Crystal, Case, Method, Remark, Result
gas-phase reaction GeMeF3 → GeMeF2 + F, -, a collision-limit estimate on PBE0-D3(BJ), not checked against measurements, log10 of the upper limit to the high-pressure-limit rate constant (s⁻¹) at 200 °C -39.7; log10 of the upper limit to the high-pressure-limit rate constant (s⁻¹) at 300 °C -29.7; log10 of the upper limit to the high-pressure-limit rate constant (s⁻¹) at 400 °C -22.6
the gas-phase reaction In(vinyl)3 → In(vinyl)2 + vinyl, -, a collision-limit estimate on CCSD(T)//PBE0-D3(BJ), not checked against measurements, log10 of the upper limit to the high-pressure-limit rate constant (s⁻¹) at 200 °C -13.9; log10 of the upper limit to the high-pressure-limit rate constant (s⁻¹) at 300 °C -8.0; log10 of the upper limit to the high-pressure-limit rate constant (s⁻¹) at 400 °C -3.8
gas-phase reaction Ir(EtCp)(chd) → Ir(EtCp) + chd, "chd: 1,3-cyclohexadiene", a collision-limit estimate on PBE0-D3(BJ), not checked against measurements, log10 of the upper limit to the high-pressure-limit rate constant (s⁻¹) at 200 °C -29.5; log10 of the upper limit to the high-pressure-limit rate constant (s⁻¹) at 300 °C -20.5; log10 of the upper limit to the high-pressure-limit rate constant (s⁻¹) at 400 °C -14.3
gas-phase reaction SnMe3F → SnMe3 + F, -, a collision-limit estimate on ωB97M-V//PBE0-D3(BJ), not checked against measurements, log10 of the upper limit to the high-pressure-limit rate constant (s⁻¹) at 200 °C -40.2; log10 of the upper limit to the high-pressure-limit rate constant (s⁻¹) at 300 °C -30.2; log10 of the upper limit to the high-pressure-limit rate constant (s⁻¹) at 400 °C -23.1
gas-phase reaction Si(GeH3)Cl3 → SiCl3 + GeH3, -, a collision-limit estimate on r2SCAN-D4//PBE0-D3(BJ), not checked against measurements, log10 of the upper limit to the high-pressure-limit rate constant (s⁻¹) at 200 °C -13.0; log10 of the upper limit to the high-pressure-limit rate constant (s⁻¹) at 300 °C -7.5; log10 of the upper limit to the high-pressure-limit rate constant (s⁻¹) at 400 °C -3.7
gas-phase reaction BiH2Et → BiH2 + Et, -, a collision-limit estimate on PBE0-D3(BJ), not checked against measurements, log10 of the upper limit to the high-pressure-limit rate constant (s⁻¹) at 200 °C -1.6; log10 of the upper limit to the high-pressure-limit rate constant (s⁻¹) at 300 °C 1.9; log10 of the upper limit to the high-pressure-limit rate constant (s⁻¹) at 400 °C 4.4
gas-phase reaction SMe → S + Me, -, a collision-limit estimate on r2SCAN-D4//PBE0-D3(BJ), not checked against measurements, log10 of the upper limit to the high-pressure-limit rate constant (s⁻¹) at 200 °C -16.9; log10 of the upper limit to the high-pressure-limit rate constant (s⁻¹) at 300 °C -11.1; log10 of the upper limit to the high-pressure-limit rate constant (s⁻¹) at 400 °C -7.0
gas-phase reaction Ni(CO)3(OH2) → Ni(CO)3 + H2O, -, a collision-limit estimate on CCSD(T)//PBE0-D3(BJ), not checked against measurements; at the collision or kT/h limit, log10 of the upper limit to the high-pressure-limit rate constant (s⁻¹) at 200 °C 13.0; log10 of the upper limit to the high-pressure-limit rate constant (s⁻¹) at 300 °C 13.1; log10 of the upper limit to the high-pressure-limit rate constant (s⁻¹) at 400 °C 13.1
gas-phase reaction SiH3(iPr) → SiH3 + iPr, -, a collision-limit estimate on ωB97M-V//PBE0-D3(BJ), not checked against measurements, log10 of the upper limit to the high-pressure-limit rate constant (s⁻¹) at 200 °C -18.7; log10 of the upper limit to the high-pressure-limit rate constant (s⁻¹) at 300 °C -12.1; log10 of the upper limit to the high-pressure-limit rate constant (s⁻¹) at 400 °C -7.5
gas-phase reaction Zr(NH2)(OMe)3 → Zr(NH2)(OMe)2 + OMe, -, a collision-limit estimate on r2SCAN-D4//PBE0-D3(BJ), not checked against measurements, log10 of the upper limit to the high-pressure-limit rate constant (s⁻¹) at 200 °C -29.7; log10 of the upper limit to the high-pressure-limit rate constant (s⁻¹) at 300 °C -21.1; log10 of the upper limit to the high-pressure-limit rate constant (s⁻¹) at 400 °C -15.1
the gas-phase reaction [Ag(NMe2)]2 → 2 Ag(NMe2), -, a collision-limit estimate on CCSD(T)//PBE0-D3(BJ), not checked against measurements, log10 of the upper limit to the high-pressure-limit rate constant (s⁻¹) at 200 °C -2.6; log10 of the upper limit to the high-pressure-limit rate constant (s⁻¹) at 300 °C 1.2; log10 of the upper limit to the high-pressure-limit rate constant (s⁻¹) at 400 °C 3.9
gas-phase reaction Sb(NEt2)3 → Sb(NEt2)2 + NEt2, -, a collision-limit estimate on r2SCAN-D4//PBE0-D3(BJ), not checked against measurements, log10 of the upper limit to the high-pressure-limit rate constant (s⁻¹) at 200 °C -0.9; log10 of the upper limit to the high-pressure-limit rate constant (s⁻¹) at 300 °C 2.9; log10 of the upper limit to the high-pressure-limit rate constant (s⁻¹) at 400 °C 5.6
gas-phase reaction GaH3 → GaH2 + H, -, a collision-limit estimate on ωB97M-V//PBE0-D3(BJ), not checked against measurements, log10 of the upper limit to the high-pressure-limit rate constant (s⁻¹) at 200 °C -20.2; log10 of the upper limit to the high-pressure-limit rate constant (s⁻¹) at 300 °C -13.7; log10 of the upper limit to the high-pressure-limit rate constant (s⁻¹) at 400 °C -9.1
gas-phase reaction SnH3F → SnH3 + F, -, a collision-limit estimate on CCSD(T)//PBE0-D3(BJ), not checked against measurements, log10 of the upper limit to the high-pressure-limit rate constant (s⁻¹) at 200 °C -36.9; log10 of the upper limit to the high-pressure-limit rate constant (s⁻¹) at 300 °C -27.5; log10 of the upper limit to the high-pressure-limit rate constant (s⁻¹) at 400 °C -20.9
gas-phase reaction [TiF4]2 → 2 TiF4, -, a collision-limit estimate on ωB97M-V//PBE0-D3(BJ), not checked against measurements; at the collision or kT/h limit, log10 of the upper limit to the high-pressure-limit rate constant (s⁻¹) at 200 °C 13.0; log10 of the upper limit to the high-pressure-limit rate constant (s⁻¹) at 300 °C 13.1
gas-phase reaction Ti(OMe)4(NMe3) → Ti(OMe)4 + NMe3, -, a collision-limit estimate on r2SCAN-D4//PBE0-D3(BJ), not checked against measurements, log10 of the upper limit to the high-pressure-limit rate constant (s⁻¹) at 200 °C 12.8